Task: estimate the r2SCAN result for Al2Pt (Fm-3m) (fluorite phase, relaxed tensile test along [100], constant confining pressure of 8 GPa, σ and ε referenced to the hydrostatically compressed crystal) (remark: past the first instability in r2SCAN).
Answer: transverse strain (perpendicular to the load and to [010], at 10% tensile strain) -3.9 %, transverse strain (perpendicular to the load and to [010], at 12.5% tensile strain) -4.9 %, transverse strain (perpendicular to the load and to [010], at 15% tensile strain) -5.8 %, transverse strain (perpendicular to the load and to [010], at 17.5% tensile strain) -6.6 %, transverse strain (perpendicular to the load and to [010], at 20% tensile strain) -7.4 % and transverse strain (perpendicular to the load and to [010], at 22.5% tensile strain) -8.1 %

Q: What does r2SCAN give for CdTe (F-43m) (under [110] uniaxial compressive stress) (remark: past the first instability in r2SCAN)?
A: The transverse strain (along [001], at 12% compressive strain) is 7.0 %, the transverse strain (along [001], at 14% compressive strain) is 8.0 %, the transverse strain (along [001], at 16% compressive strain) is 8.9 %, the transverse strain (along [001], at 18% compressive strain) is 9.9 %, the transverse strain (along [001], at 20% compressive strain) is 10.8 % and the transverse strain (along [001], at 22% compressive strain) is 11.8 %.

Q: What does r2SCAN give for an ordered alloy with Sb on 1 of 16 Cu sites in Cu (Fm-3m) (neutral Cu15Sb cell of symmetry Im-3m, in tension along [110], other stresses relaxed)?
A: The transverse strain (along [001], at 8.8% tensile strain) is -9.0 % and the transverse strain (along [001], at 10% tensile strain) is -10.9 %.

Task: estimate the r2SCAN result for an ordered alloy with Pb on 1 of 16 Ru sites in Ru (P63/mmc) (neutral Ru15Pb cell of symmetry P-6m2, in tension along [0001], other stresses relaxed) (remark: run without spin, though a magnetic state lies lower at the highest stress).
Answer: transverse strain (along [2-1-10], at 12.5% tensile strain) -2.4 %, transverse strain (along [2-1-10], at 15% tensile strain) -2.9 % and transverse strain (along [2-1-10], at 17.5% tensile strain) -3.3 %

Q: What does r2SCAN give for AlFe (Pm-3m) (tensile loading in the [110] direction, uniaxial stress state) (remark: a lower, probably false magnetic state was set aside; run without spin, though a magnetic state lies lower at the highest stress)?
A: The transverse strain (along [001], at 1% tensile strain) is -0.5 %, the transverse strain (along [001], at 2.5% tensile strain) is -1.2 % and the transverse strain (along [001], at 5% tensile strain) is -2.2 %.

Q: What does r2SCAN give for NiSi2 (Fm-3m) (cubic fluorite phase, [100] tensile loading, zero lateral and shear stresses)?
A: The transverse strain (perpendicular to the load and to [010], at 30% tensile strain) is -7.8 %, the transverse strain (perpendicular to the load and to [010], at 32.5% tensile strain) is -8.3 %, the transverse strain (perpendicular to the load and to [010], at 35% tensile strain) is -8.7 % and the transverse strain (perpendicular to the load and to [010], at 37.5% tensile strain) is -9.0 %.

Q: What does r2SCAN give for CuBe (Pm-3m) (in tension along [111], other stresses relaxed) (remark: past the first instability in r2SCAN)?
A: The transverse strain (along [1-10], at 27.5% tensile strain) is -5.1 % and the transverse strain (along [1-10], at 30% tensile strain) is -5.7 %.